First-principles data

compound	symmetry	case	functional	remark	result
GaAs (F-43m) with Hf on 6.25% of the Ga sites (1.4×10²¹ cm⁻³)	-	periodic array of neutral dopants, at the undoped r2SCAN lattice, no spin-orbit coupling	TASK on r2SCAN geometries	not checked against measurements	mean energy of the lowest majority-spin Hf d level in the conduction band above the valence band edge 2.78 eV; onset of the lowest majority-spin Hf d-derived states in the conduction band above the VBM 2.47 eV; majority-spin lowest Hf d band top in the conduction band, referenced to the valence band maximum 2.98 eV; occupation of the lowest majority-spin Hf d state in the CB 0.0 %; share on Hf of the lowest majority-spin Hf d level in the conduction band 33 %
N substituting for O near the a-SiO2/a-InGaZnO4 interface	-	6.3 angstroms inside the InGaZnO4 (amorphous) from interface 2	TASK	one site in one model; a metastable level in HSE06; the glass itself may hold the carrier; includes a wider rearrangement of the stack; the same calculation in HSE06 missed its lab check	thermodynamic transition level ε(+2/+1) relative to the valence band maximum of amorphous InGaZnO4 1.59 eV
clean TiN(100)	-	ordered monolayer of the alkyne C20H38 (R-C≡CH → RCC* + ½ H2, R = octadecyl)	r2SCAN+rVV10 on rev-vdW-DF2 geometries	this kind of calculation missed its lab check	most stable coverage by energy per molecule (among 3.2, 3.74 and 4.48) 3.20 molecules/nm²
amorphous 2:1:3 indium-gallium-zinc oxide	-	O atom (bonded to 1 In and 2 Zn; 2.98 Å from the defect) at an O vacancy holding one H (charge -1; as H on metal; the missing O was bonded to 1 In and 3 Zn; nearest metals Zn at 2.0 Å, Zn at 2.2 Å, In at 2.2 Å, Zn at 2.4 Å and Zn at 3.2 Å)	LAK on r2SCAN geometries	such values missed their lab check; a learned potential made the glass; it may ionize in a larger cell; metals trap two of the electrons, and in HSE06 such forms are almost never as stable as charge +1; the sign means little, as η is near 1	¹⁷O QCC (C_Q) -3.30 MHz
sphalerite zinc telluride	-	Sb dopant on a Zn site, +1 charge state, excluding phonon scattering by free carriers	PBEsol (partly with r2SCAN force constants) + T-matrix and Boltzmann transport	the same calculation in r2SCAN missed its lab check on dopants that give free carriers; the defect's scattering is probably a little low; from a small supercell, whose images affect the defect strongly	defect concentration for a 10% reduction in lattice thermal conductivity at 300 K 7.8e+17 cm^-3; defect concentration for a 50% reduction in lattice thermal conductivity at 300 K 2.5e+19 cm^-3
polar orthorhombic (Pca21) HfO2 with Sr on 6.25% of the cation sites and Nb on 12.5% of the cation sites	-	stress-free, one quasi-random Hf26Nb4Sr2O64 cell	HSE06 on r2SCAN+rVV10 geometries	not checked against measurements	computed bandgap energy (counting any defect levels) 4.50 eV
hafnon (hafnium silicate)	-	Pt dopant on a Si site	DFT-HSE06	spin-orbit coupling matters here, and is left out; less sure for a partly filled d or f shell; the host's gap may be too narrow	(-2/-1) double acceptor level above the valence band 4.14 eV; (-2/-1) double acceptor level below the conduction band 3.11 eV; (-4/-2) transition level above the valence band 5.16 eV; (-4/-2) transition level below the conduction band 2.08 eV
post-reaction complex of the gas-phase protolysis RhF6 + HN(CH3)2 → Rh(N(CH3)2)F5 + HF	-	2S + 1 = 4	ωB97X-D3(BJ)	-	H–F distance (bond formed in the reaction) 0.95 Å; H-F Mayer bond order (bond formed by the reaction) 0.89
ZrSiO4	I41/amd	Sb on Si's site	r2SCAN with HSE06 band edges	a charge may not be stable; this method missed its lab check on levels	zero-phonon line (ZPL) for hole capture at q = 0 3.69 eV; lattice reorganization energy λ (h⁺ capture, initial q = 0) 1.54 eV; average phonon energy for hole capture in charge state 0 54 meV; lower limit of the Huang-Rhys parameter for hole capture at q = 0 28.4; classical barrier for nonradiative hole capture in charge state 0 0.75 eV; full width at half maximum of the emission band at 300 K for hole capture at charge 0 0.77 eV
amorphous SnO2	-	reaction Sn-O + H2 → Sn-H + H-O of one molecule with one Sn-O bond, lowest found in a search over such bonds	rev-vdW-DF2 on r2SCAN+rVV10 geometries	the same calculation in r2SCAN+rVV10 missed its lab check on reaction energies; a learned potential made the glass; the search is unsure in glasses with a metal; reducing the cations instead may be far more favourable; the attacked bond doesn't fully break	product-state energy with the free molecule plus empty glass as the zero of energy (negative = more stable) -0.67 eV
Mo3Al	Pm-3n, no. 223	C bound to the Al vacancy	DFT-r2SCAN	not checked against measurements	log₁₀ cv for 50% C trapping at 100 °C (cv in vacancies per host atom) -27.6; log₁₀ cv for 50% C trapping at 400 °C (cv in vacancies per host atom) -15.8; log₁₀ cv for 50% C trapping at 800 °C (cv in vacancies per host atom) -10.3
a shorted capacitor of polar (Pca21) Hf0.5Zr0.5O2 (111) between Pt(111) electrodes	-	6 cation planes thick, ordered alloy, fcc Pt strained to fit the film, abrupt single-domain model, polarization counted from cubic fluorite, with 1 O added for each outermost cation at its top interface	PBEsol on r2SCAN+rVV10 geometries	not checked against measurements; an electrode reconstructed	average electron barrier of the two contacts, poled up minus poled down 0.22 eV
silicon vacancy near the interface of HfO2/SiO2 on the (001) surface of Si	-	SiO2 on the upper Si(001) face, interface 1, 7.2 Å into the Si, site with 4 Si bonds, EF = E_VBM(Si), μ from Si	DFT-HSE06	one site in one model; the defect moves or rebonds away from this site; not checked against measurements	formation energy, charge state -1 4.72 eV
Zr(NMe2)4 adsorbed on Si0.5Ge0.5(100)-(2×1), with one Cl on each dimer atom	-	coverage 0.82 per nm², reacted: split into ZrC6H18N3Cl (with Cl from the surface, unbound) and C2H6N (on Si), 1 Zr-N bond opened	r2SCAN+rVV10	not checked against measurements; one random arrangement of the alloy; other products may be lower	reactive adsorption energy from the gas (negative if exothermic) -1.73 eV
the reaction SiCl3CH3* → CH3* + SiCl3* on Si-terminated Mo5Si3(110)	-	-	r2SCAN+rVV10//rev-vdW-DF2	the same calculation in rev-vdW-DF2 missed its lab check; a lower path, on which other bonds change too, may exist; only an estimate, as no saddle converged	transition-state energy relative to the adsorbed reactant 1.48 eV; transition-state energy relative to the gas-phase reactant 1.03 eV
Zr–O bond cleavage by F⁻ in the zirconium silicate cluster model Zr(OSiH3)2(OH)-OSiH3 in aqueous solution	-	3 additional explicit waters, etchant concentration 1 mol/L, via initial coordination of the entering group to the metal	LC-ωPBE-D3(BJ)/SMD//B3LYP-D4	this method missed its lab check; the metal has fewer neighbors than in many solids, so may react far more easily than its film; the metal may hold too few waters; ωB97M-V's barriers on metals are below measured ones; forms with a further bridge, which can be much lower, were left out	Gibbs energy of activation at 25 °C taken as the largest increase from the reactants or any preceding minimum 52.0 kJ/mol; log10 of the Eyring rate constant per bond (s⁻¹) at 25 °C and 1 M etchant 3.7
wurtzite aluminum nitride	P63mc, no. 186	Zn-Be pair (Zn_Al–Be_Al), ground-state configuration in each charge state	DFT-r2SCAN	the pair may not be bound; not checked against measurements	lowest principal value of the defect elastic dipole, q = -2, Fermi energy at the valence-band maximum (expansion positive) -10.9 eV; intermediate principal value of the force dipole tensor (elastic dipole, positive for dilation of the crystal) in the -2 charge state, EF at the valence band top 7.2 eV; largest principal value of the elastic dipole tensor in charge state -2 with the Fermi level at the VBM (positive for lattice expansion) 7.5 eV
(111)-oriented polar orthorhombic HfO2 (space group Pca2_1) between short-circuited (0001)-oriented ruthenium electrodes	-	6 cation planes thick, hcp Ru strained to fit the film, abrupt single-domain model, polarization counted from cubic fluorite, with 1/2 F added for each outermost cation at its top interface, polarized away from the top interface	PBEsol with a finer k-mesh on r2SCAN+rVV10 geometries	the same calculation in HSE06 missed its lab check	electron Schottky barrier height with polarization pointing away from the interface 2.27 eV; electron barrier height for polarization directed toward the interface 2.05 eV; Φp (P pointing away from the interface) 2.08 eV; p-type Schottky barrier with polarisation pointing towards the interface 2.31 eV
yttrium aluminum garnet (YAG)	-	Co dopant on an Y site	DD-RSH-CAM	this method missed its lab check on levels	ZPL position for electron capture by a center of charge 0 5.32 eV; relaxation energy E_rel (electron capture, initial charge 0) 1.32 eV; mean energy of the phonons coupled to electron capture by a center of charge 0 72 meV; Huang–Rhys factor (lower bound) for electron capture in the 0 charge state 18.5; classical CC-diagram barrier to nonradiative electron trapping by a defect of charge 0 3.02 eV; PL peak position for radiative electron capture by the 0 charge state 4.00 eV
diamond cubic silicon	-	Ni-N pair (Ni_i–N_Si), net magnetization 1 μB (q = 0), 0 μB (q = -1)	DD-r2SCAN	from an extrapolated curve; such barriers missed their lab check, and real ones can be far lower	classical activation energy for electron capture at charge 0, from the CC diagram 0.63 eV; classical barrier for hole capture at charge state -1 (configuration-coordinate diagram) 0.33 eV
Ba-site-substituted BaZrO3 in the perovskite structure (1 Zn per 8 f.u.)	-	stress-free P1 structure	DFT-PBEsol	not checked against measurements	lowest optical phonon frequency ω(Γ) for the 40-atom cell with no LO-TO correction 62 cm⁻¹; highest long-wavelength optical phonon frequency (40-atom cell, no longitudinal-transverse splitting) 784 cm⁻¹
Ge(111), with one F on each top Ge atom	-	etch step (*Ge)3GeF + NH3(g) → (*Ge)3Ge(NH2) + HF(g) (NH3 replacing F), 1.25 nm² cell	r2SCAN+rVV10	this method missed its lab check on barriers; the saddle may be that of another motion	forward activation barrier from an intermediate state 0.60 eV; energy of the TS referenced to the separated reactants -0.25 eV; Ea,rev (from an intermediate) 0.21 eV; largest cumulative energy rise from any state to a later one on the reaction and desorption pathway 1.08 eV
α-quartz germanium dioxide	-	Ti dopant on a Ge site, charge 0, atom: Ge with 4 O at 1.74 to 1.76 Å, 3.2 Å from the defect	r2SCAN ΔSCF	such values missed their lab check	EB(Ge 2p) − EB(Ge 2p, perfect crystal) -0.14 eV; initial-state component of the germanium 2p XPS chemical shift, referenced to the defect-free host -0.09 eV; final-state contribution to the Ge 2p core-level shift relative to the perfect crystal -0.05 eV
α-Al2O3	R-3c	Hf on Al's site next to Hf on Al's site, charge +1, spin 1/2, about D3 symmetry, nucleus: Al with 6 O at 1.83 to 2.00 Å, 3.51 Å from the atom with the most spin, mean of 6 alike	DFT-HSE06	-	aluminum-27 nuclear quadrupole coupling eQV_zz/h -3.50 MHz; asymmetry parameter η 0.80; net unpaired spin inside the atomic Voronoi polyhedron 0.001 electrons